Calculations on the reaction W((CH3)3CN)2(N(CH3)2)2* → W((CH3)3CN)2(N(CH3)2)* + N(CH3)2* on W(110) with optB88-vdW//rev-vdW-DF2 (remark: the same calculation in rev-vdW-DF2 missed its lab check) yield an activation barrier relative to the adsorbed reactant of 0.20 eV and an E_TS − E(gas-phase reactant) of -4.41 eV.
With r2SCAN + Boltzmann transport with a constant mean free path, we obtain for rock-salt HgTe (r2SCAN structure) (remark: not checked against measurements; without dispersion, so weakly bound layers or chains may lie too far apart; the lattice has imaginary phonons at 295 K in one or more functionals) a Δρ_⊥/ρ_0 (orbital, averaged over three axes, Bλ = 100 T·nm) of 1.1 %, a Δρ_⊥/ρ_0 (orbital, averaged over three axes, Bλ = 1000 T·nm) of 46 %, an orbital Δρ_∥/ρ_0 averaged over three axes at Bℓ = 100 T·nm of 0.36 % and an orbital Δρ_∥/ρ_0 averaged over three axes at Bℓ = 1000 T·nm of 6.0 %.
Calculations on one Na atom on free-standing monolayer 1T-PtSe2 with two Se vacancies, one in each face and as close as they can be with RPBE on r2SCAN+rVV10 geometries (remark: not checked against measurements) yield a permeation barrier across the sheet, referenced to the landing site of 1.72 eV.
With PBE0-D3(BJ)/SMD//B3LYP-D4, we obtain for the aqueous cleavage of the Ge-Sn bond of GeH2(OH)-SnH3 (a cluster model of GeSn) by HF (3 further explicit waters, etchant at 1 mol/L, associative path) (remark: this method missed its lab check) a maximum Gibbs energy rise from the reactants or any minimum to a later transition state at 25 °C of 112.3 kJ mol⁻¹ and a log10 of the pseudo-first-order Eyring rate constant per bond in s⁻¹ at 25 °C and 1 mol/L etchant of -6.9.
Calculations on one N atom replacing one O atom in amorphous In-Ga oxide (In:Ga atomic ratio 1:2) (at an O site originally bonded to Ga at 1.82 Å, In at 2.10 Å, In at 2.21 Å) with DD-PBE0 (remark: a learned potential made the glass; not checked against measurements, and a related check on crystals missed; a single hole may be bound too weakly; one site in one model) yield an effective correlation energy U_eff of 0.74 eV.
Calculations on the Hᵢ defect in rutile GeO₂ (charge +1, atom: Ge with 6 O at 1.83 to 2.01 Å, 2.4 Å from the defect) with HSE06 ΔSCF on r2SCAN geometries (remark: such values missed their lab check) yield a ΔBE(Ge 2p) vs. defect-free bulk of 0.59 eV.
With r2SCAN+rVV10, we obtain for one Ne atom on free-standing monolayer 1H-MoS2 with one S vacancy in the upper face (in its physisorption well on the upper side) a total magnetization of 0.00 Bohr magnetons.
Calculations on adsorbed SiH₂Cl₂ on clean In₀.₅Ga₀.₅As(110) (coverage 0.69 per nm², intact) with rev-vdW-DF2//r2SCAN+rVV10 (remark: the same calculation in r2SCAN+rVV10 missed its lab check; the alloy is an ordered stand-in; at best metastable, as a reacted form is lower in r2SCAN+rVV10) yield an adsorption energy (negative if bound) of -0.47 eV.
Calculations on CHCC(C)CC on the (101̄1) surface of ruthenium with RPBE//rev-vdW-DF2 (remark: the same calculation in rev-vdW-DF2 missed its lab check) yield a formation energy relative to CH₄(g) and H₂(g) of 9.24 eV.
Calculations on the gas-phase reaction SnMe3(OH) → SnMe2(OH) + Me with PBE0-D3(BJ) yield a reactant Sn-C distance to the leaving group of 2.142 Å, an overall Wiberg-Mayer bond order between the leaving ligand and the rest of the complex of 0.85, a k_rel (relaxed force constant) of the bond undergoing dissociation of 213 N/m, a total Bader charge of the departing ligand in the reactant complex of -0.38 e and an electronic dissociation energy with fragments kept at their geometries in the reactant of 326 kJ mol⁻¹.
With BEEF-vdW on rev-vdW-DF2 geometries, we obtain for an ordered monolayer of the sulfonic acid C18H38O3S (R-SO3H → RSO3* + H*, R = octadecyl, H* on a surface anion) on clean alpha-Al₂O₃ (0001) (5.11 molecules per nm², 1 per cell) (remark: not checked against measurements) a monolayer formation energy per molecule from the uncoated substrate and the vapor (negative values favorable) of -2.99 eV.
Calculations on the surface step CH₂C(CH)O* + O* → CH₂C(C)O* + OH* on the (111) face of platinum with harmonic transition-state theory on optB88-vdW//rev-vdW-DF2 (remark: the same calculation in rev-vdW-DF2 missed its lab check on barriers) yield a log10(k_f/s⁻¹) at 200 °C, per site at unit coverages of -1.0, a log10(k_f/s⁻¹) at 300 °C, per site at unit coverages of 1.5, a log10(k_f/s⁻¹) at 400 °C, per site at unit coverages of 3.2 and a log10 of the backward rate constant in site⁻¹ s⁻¹ at 300 °C and unit coverages of 1.2.